tetragonal InGaN2 (I-42d, #122), (101) surface, terminated by a half layer of N, with In beneath, from the bulk band edges by HSE06 hybrid DFT -> ionization potential 4.93 eV
hexagonal Ba3Ir(CN)3 (P63/m, #176), (11-20) surface, terminated by N (out of BaN), with Ba, N, C, Ba (out of BaN) and BaCN beneath, from the bulk band edges by HSE06 hybrid DFT -> ionization potential 2.24 eV
triclinic AuSc3O6 (P-1, #2), (1-10) surface, terminated by a half layer of O, with O beneath, from the bulk band edges by r2SCAN meta-GGA -> ionization potential 7.16 eV
Al(IO3)3 (P63), (11-20) surface, ending in half a plane of Al over O, from the bulk band edges by r2SCAN meta-GGA -> ionization potential 8.07 eV
BaBi2O6 (Fddd), (111) surface, ending in O over O, Ba and O, from the bulk band edges by r2SCAN meta-GGA -> ionization potential 6.94 eV
rocksaline MgMoN2, (10-11) surface, Mo-terminated, with N beneath, from the bulk band edges by r2SCAN meta-GGA -> ionization potential 3.67 eV
tetragonal HfTi2Pd4Sb4 (I-42m, #121), (101) surface, Pd-terminated, with TiSb beneath, from the bulk band edges by HSE06 hybrid DFT -> ionization potential 4.53 eV
orthorhombic Cs2ZnCl4 (Pnma, #62), (100) surface, Cs-terminated, with 2 Cl, Cl, Zn and Cs beneath, from the bulk band edges by HSE06 hybrid DFT -> ionization potential 7.69 eV
orthorhombic Pb3ZrTi2O9 (Pmm2, #25), (100) surface, Pb3O3-terminated, with ZrTi2O6 beneath, from the bulk band edges by r2SCAN meta-GGA -> ionization potential 4.93 eV
monoclinic MgZn7O8 (Cm, #8), (001) surface, Zn2O2-terminated, with Zn2O2 and MgZnO2 beneath, from the bulk band edges by HSE06 hybrid DFT -> ionization potential 7.06 eV
monoclinic Ba5Bi2O10 (Cc, #9), (001) surface, terminated by a half layer of O, with Ba and 2 O beneath, from the bulk band edges by r2SCAN meta-GGA -> ionization potential 3.17 eV
trigonal LaTiSbO6 (P-31c, #163), (10-12) surface, terminated by 2 O, with 2 O and TiSb beneath, from the bulk band edges by HSE06 hybrid DFT -> ionization potential 8.34 eV
monoclinic SrFeP2O7 (P21/c, #14), (100) surface, SrO-terminated, with PO beneath, from the bulk band edges by r²SCAN+U -> ionization potential 4.14 eV
rhombohedral PdHfF6 (R-3, #148), (01-12) surface, F-terminated, with 2 F beneath, from the bulk band edges by HSE06 hybrid DFT -> ionization potential 9.63 eV
orthorhombic SeO2 (P212121, #19), (011) surface, O-terminated, with Se, O and O beneath, from the bulk band edges by r²SCAN+rVV10 -> ionization potential 7.50 eV
stranskiite (CuZn2(AsO4)2), (11-1) surface, O-terminated, with O and ZnO beneath, from the bulk band edges by r2SCAN meta-GGA -> ionization potential 8.42 eV
orthorhombic TlAgTe (Pnma, #62), (101) surface, Tl-terminated, with Tl and Te beneath, from the bulk band edges by HSE06 hybrid DFT -> ionization potential 4.36 eV
Co3S4 (Fd-3m), (100) surface, ending in Co over 2 S, from the bulk band edges by r2SCAN meta-GGA -> ionization potential 5.65 eV
trigonal CaCu2F9 (P321, #150), (01-11) surface, F-terminated, with 3 F beneath, from the bulk band edges by r2SCAN meta-GGA (remark: The work function lies outside the usual range, so it may be wrong; The electron affinity lies outside the usual range, so it may be wrong) -> ionization potential 9.43 eV
tetragonal Cd4BeS5 (I-4, #82), (132) surface, S-terminated, with Cd4BeS3 beneath, from the bulk band edges by r2SCAN meta-GGA -> ionization potential 6.37 eV
fergusonite YNbO4 (C2/c), (110) surface, ending in YO over O, from the bulk band edges by r2SCAN meta-GGA -> ionization potential 5.66 eV
hexagonal BaTiO3 (P63/mmc), (10-10) surface, ending in 2 O over Ba2Ti2O2, from the bulk band edges by HSE06 hybrid DFT -> ionization potential 5.56 eV
monoclinic AlNbO4, (001) surface, O-terminated, with AlO beneath, from the bulk band edges by r2SCAN meta-GGA -> ionization potential 7.22 eV
triclinic Y2V2O7 (P-1, #2), (010) surface, O-terminated, with YO beneath, from the bulk band edges by HSE06 hybrid DFT -> ionization potential 4.38 eV
rhombohedral Cs3Tl2Cl9 (R-3c, #167), (01-12) surface, terminated by a half layer of CsCl, with 2 Cl beneath, from the bulk band edges by r²SCAN+rVV10 -> ionization potential 7.31 eV
monoclinic Be2Ge2AsP3 (C2, #5), (11-1) surface, P-terminated, with BeGe beneath, from the bulk band edges by r2SCAN meta-GGA -> ionization potential 5.48 eV
CaB3O5(OH) (Pna21), (010) surface, ending in OH over O, from the bulk band edges by HSE06 hybrid DFT -> ionization potential 8.21 eV
cubic Cs2GeCl6 (Fm-3m, #225), (331) surface, terminated by 2 Cl, with CsCl beneath, from the bulk band edges by r²SCAN+rVV10 -> ionization potential 7.28 eV
triclinic C2H7GdO8S (P-1, #2), (01-1) surface, terminated by H (out of HO), with H (out of GdC2H2O2), O, O, H, H, H, GdC2HO2 (out of GdC2H2O2), O (out of HO) and O beneath, from the bulk band edges by r²SCAN+rVV10 -> ionization potential 6.52 eV
MgZn3S4 (Pm), (011) surface, ending in Zn2S2 over MgZnS2, from the bulk band edges by r2SCAN meta-GGA -> ionization potential 6.63 eV
monoclinic PdS2O7 (P21/c, #14), (100) surface, Pd-terminated, with a half layer of O and O beneath, from the bulk band edges by r2SCAN meta-GGA -> ionization potential 7.89 eV
orthorhombic Rb7Au5O2 (Immm, #71), (100) surface, Rb7Au5O2-terminated, with Rb7Au5O2 beneath, from the bulk band edges by HSE06 hybrid DFT -> ionization potential 3.80 eV